Calculated properties

Q: What does transition-state theory on ωB97M-V//r2SCAN+rVV10 with a CCSD(T) cluster correction give for the reaction O-SiMe3* + H2O → O-H* + SiMe3(OH) (inhibitor's displacement; following O-H* + SiMe3(NMe2) → O-SiMe3* + HNMe2; the grafted Si is bonded to one O of the surface) on α-cristobalite SiO₂(101) surface with a single-silanol density of 4.9 nm⁻² (1.63 nm² surface cell) (remark: not checked against measurements)?
A: The log10 k (s⁻¹) for barrier crossing from the adsorbed state, 300 °C is -3.6 and the log10 k (s⁻¹) for barrier crossing from the adsorbed state, 400 °C is -1.3.